Calculated properties

Compound	Space group	System	Method	Remark	Result
Pt adatom on free-standing graphene with a divacancy	-	where it lands, in a periodic sheet of 70 atoms	r2SCAN+rVV10	-	electron work function at the surface on the atom's side 4.71 eV
TiSi2 (titanium disilicide)	Fddd, No. 70	substrate-free layer, 1.7 nm thick, parallel to the (001) plane, with a the shortest axis and c the longest, 8 atomic layers, with 5.1 O atoms/nm² adsorbed in an ordered layer on the top face	r²SCAN	this method missed its lab check on elements' work functions	average work function of the top and bottom surfaces 3.76 eV
molybdenum (110) surface, bare before adsorption, with 1.2 × 10¹⁴ Br atoms/cm² adsorbed	-	0.84 nm² cell	RPBE//r2SCAN+rVV10	r2SCAN+rVV10 missed its lab check on level shifts	φ 4.27 eV; work function change relative to the unmodified surface -0.11 eV
epitaxial Ta strained to the in-plane lattice of Al(110)	-	1 monolayer	r2SCAN+rVV10	-	E_vac − EF 4.42 eV; nearest-neighbor distance from the first layer to substrate Al 2.70 Å; magnitude of the Hirshfeld spin moment per top-layer atom 0.64 μB; top-layer d-band center, εd − EF 0.59 eV
adsorbed Al(CH3) on the Al/Co-terminated (110) surface of CoAl	-	0.91 nm² cell	rev-vdW-DF2	the program warned about an electronic state	electron work function at a surface coverage of 5.5 nm⁻² 4.30 eV; adsorbate Bader charge, averaged over the adlayer, at 5.5 adsorbates/nm² 0.93 e
an adlayer of CH on Sc/Si-terminated ScSi(010) (axes c < a < b)	-	1.16 nm² cell	rev-vdW-DF2	the program warned about an electronic state	electron work function at a surface coverage of 6.9 nm⁻² 3.56 eV; adsorbate Bader charge, averaged over the adlayer, at 6.9 adsorbates/nm² -1.74 e; electron work function at a surface coverage of 7.7 nm⁻² 3.51 eV; adsorbate Bader charge, averaged over the adlayer, at 7.7 adsorbates/nm² -1.77 e; electron work function at a surface coverage of 8.6 nm⁻² 3.50 eV; adsorbate Bader charge, averaged over the adlayer, at 8.6 adsorbates/nm² -1.77 e
epitaxial Zn strained to the in-plane lattice of Ag(110)	-	3 monolayers	r2SCAN+rVV10	two layers have merged into one denser, buckled layer	E_vac − EF 4.24 eV; nearest-neighbor distance from the first layer to substrate Ag 2.60 Å; mean Bader charge per first-layer atom 0.15 e; magnitude of the Hirshfeld spin moment per top-layer atom 0.00 μB
Al (aluminum)	Fm-3m, No. 225	free-standing wire, 1.47 nm across and running along [110],, 30 atoms per repeat	PBEsol on rescaled r2SCAN geometries	this method missed its lab check on elements' work functions	electron work function 4.19 eV
epitaxial W strained to the in-plane lattice of Ag(100)	-	2 monolayers	r2SCAN+rVV10	-	E_vac − EF 4.71 eV; nearest-neighbor distance from the first layer to substrate Ag 2.92 Å; mean Bader charge per first-layer atom 0.27 e; magnitude of the Hirshfeld spin moment per top-layer atom 0.00 μB; top-layer d-band center, εd − EF -0.02 eV
platinum (111) surface, bare before adsorption, with 15.0 × 10¹⁴ H atoms/cm² adsorbed	-	0.80 nm² cell	rev-vdW-DF2//r2SCAN+rVV10	a rebuilt layer, which a real surface needn't reach; r2SCAN+rVV10 missed its lab check on level shifts; r2SCAN+rVV10's magnetism here may be an artefact	φ 5.14 eV; work function change relative to the unmodified surface -0.79 eV
Ir	Fm-3m	free-standing 0.41 nm thick (110) film, 3 atomic layers	PBEsol on rescaled r2SCAN geometries	this method missed its lab check on elements' work functions	electron work function 4.89 eV
an adlayer of SiH3 on Si/Ti-terminated Ti5Si3(0001)	-	1.44 nm² cell	rev-vdW-DF2	-	electron work function at a surface coverage of 4.2 nm⁻² 4.58 eV; adsorbate Bader charge, averaged over the adlayer, at 4.2 adsorbates/nm² -0.57 e; electron work function at a surface coverage of 5.6 nm⁻² 4.46 eV; adsorbate Bader charge, averaged over the adlayer, at 5.6 adsorbates/nm² -0.51 e